DFT results

crystal & symmetry & case & functional & remark & result \\
\hline
Ba5SiO4Br6 & C2/c & (12-1) surface, ending in Si over BaOBr2 & r2SCAN+rVV10 & - & Δz of surface Si (positive away from the slab center) -0.76 Å \\
orthorhombic diruthenium trisilicide & - & vacant Ru site, multiplicity 4, Wyckoff letter c, fractional position 0, 0.04, 0.25 & r2SCAN with HSE06 band edges & further charges may be stable & (2+/0) CTL above the VBM 0.61 eV; (2+/0) CTL below the CBM 0.48 eV; (0/2-) CTL above the VBM 0.62 eV; (0/2-) CTL below the CBM 0.47 eV \\
zinc orthosilicate phase II & - & Zn-on-Si antisite defect & r2SCAN with HSE06 band edges & further charges may be stable & number of unpaired electrons in the 0 charge state 2; number of unpaired electrons in the -1 charge state 1; number of unpaired electrons in the -2 charge state 0.00 \\
hexagonal TbLiGe & #189 & Au at infinite dilution & r2SCAN & it replaces Ge & enthalpy of dissolution per solute atom at saturation -0.22 eV; solute misfit volume 3.1 Å³ per solute atom \\
monoclinic AuNiBa3 & #12 & (20-1) face, outermost layer Ba, subsurface Ba, Ba and Ni & r2SCAN+rVV10 & - & surface energy 0.3 J/m^2 \\
In2TeO6 & P321 & neutral In vacancy, site 3f at 0.71 0 0.5, In-rich & r2SCAN & - & formation enthalpy 10.1 eV \\
orthorhombic NbGd3O7 & #20 & (110) face, outermost layer O, subsurface 2 O, from the bulk band edges & r2SCAN & - & conduction band minimum below the vacuum level 2.9 eV \\
Zn3BeO4 & Pmn21 & Al on Be's site, in the growth that favours it most & r2SCAN with HSE06 band edges & - & E_form at the VBM (q = +1) -2.62 eV; E_form at the VBM (q = 0) 0.80 eV \\
orthorhombic CdMg2S3 & #43 & (100) face, outermost layer CdMg2S3, subsurface CdMg2S3, from the bulk band edges & HSE06 & - & ionization potential 7.0 eV \\
monoclinic mercuric tungstate (HgWO4) & #15 & (001) face, outermost layer half a layer of Hg, subsurface 2 O, from the bulk band edges & r2SCAN & - & conduction band minimum below the vacuum level 4.7 eV \\
ZnTeI & C2/m & - & HSE06 & - & calculated electronic band gap of a single layer 2.27 eV \\
tetragonal FeCe2BaS5 & #140 & (101) face, outermost layer half a layer of S, subsurface S, Ce and S & r2SCAN & - & vacuum work function 4.6 eV \\
orthorhombic Sn2CuPr & #63 & (010) face, outermost layer Sn, subsurface Pr & r2SCAN & - & Δz of surface Sn (positive away from the slab center) 0.13 Å \\
cubic antiperovskite Na3OCl & - & (100) face, outermost layer half a layer of NaCl, subsurface Na2O, from the bulk band edges & HSE06 & - & conduction band minimum below the vacuum level 0.9 eV \\
orthorhombic CoCaTe2O8 & #65 & (010) face, outermost layer 2 O, subsurface CaCoTe2O4, from the bulk band edges & r2SCAN+U & - & ionization potential 6.9 eV \\
monoclinic IrMgP & #14 & (001) face, outermost layer P, subsurface Mg & r2SCAN & - & surface energy 1.4 J/m^2 \\